Simulation summary

Formula & Symmetry & Method & Remark & Formation energy [eV/atom] & lab value \\
\hline
Ga$_{4}$PAs$_{2}$Sb & No. 25 & vdW-DF & - & -0.32 & - \\
CsKSnCl$_{6}$ & No. 131 & DFT-LDA & doubtful: it includes the strain energy of another functional's geometry & -1.82 & - \\
ScHfCu$_{2}$ & No. 6 & DFT (r2SCAN) & doubtful: it includes the strain energy of another functional's geometry & -0.19 & - \\
MgHg$_{4}$O$_{5}$ & No. 160 & rSCAN & doubtful: it includes the strain energy of another functional's geometry & -0.74 & - \\
Mg3Zn5Te8 & Pm & DFT (PBE) & doubtful: it includes the strain energy of another functional's geometry & -0.59 & - \\
Re2S3Te & Imm2 & PET-MAD-S 1.6 (machine-learned potential) & doubtful: it includes the strain energy of another functional's geometry & -0.19 & - \\
TiWCB & R3m & DFT (r2SCAN) & - & -0.52 & - \\
BaPI & Cc & DFT-LDA & doubtful: it includes the strain energy of another functional's geometry & -0.92 & - \\
SrPbSn2O6 & Pmm2 & DFT (PBE) & - & -1.76 & - \\
SrTi3O6 & R32 & DFT (PBE) & doubtful: it includes the strain energy of another functional's geometry & -2.80 & - \\
AlGaN$_{2}$ & No. 8 & DFT (r2SCAN) & doubtful: it includes the strain energy of another functional's geometry & -1.10 & - \\
WSn$_{3}$Se$_{3}$Te$_{5}$ & No. 156 & r²SCAN+rVV10 & doubtful: it includes the strain energy of another functional's geometry & -0.01 & - \\
PtRuNi$_{2}$Si$_{4}$ & No. 6 & DFT (PBEsol) & - & -0.66 & - \\
HfTiGe$_{2}$O$_{8}$ & No. 82 & MACE-MPA-0 (machine-learned potential) & - & -2.56 & - \\
Cd$_{2}$AsCl & No. 160 & DFT (r2SCAN) & doubtful: it includes the strain energy of another functional's geometry & -0.50 & - \\
PbSiGe$_{2}$ & No. 160 & DFT (PBE) & - & 0.24 & - \\
GeScSbSe$_{2}$Te$_{2}$ & No. 119 & SevenNet-0 (machine-learned potential) & - & -0.54 & - \\
Au$_{2}$VCS & No. 187 & DFT-LDA & - & 0.68 & - \\
La$_{2}$TaNbO$_{8}$ & No. 5 & DFT (PBEsol) & - & -3.30 & - \\
Co$_{3}$Ni & No. 187 & PET-OMat-S (machine-learned potential) & - & 0.00 & - \\
AlB2-type MoB$_{2}$ & - & DFT (PBE) & - & -0.29 & formation enthalpy = -96.2 kJ/mol, or -0.332 eV/atom (hexagonal, 298 K) \\
HfZrH$_{4}$ & No. 74 & PET-MAD-S 1.6 (machine-learned potential) & doubtful: it relaxed to a cell whose proportions differ from the given one's by over 8% & -0.56 & - \\
TiSiO$_{4}$ & No. 186 & DFT (PBE) & - & -2.93 & - \\
VMoO$_{5}$ & No. 107 & DFT (r2SCAN) & - & -2.17 & - \\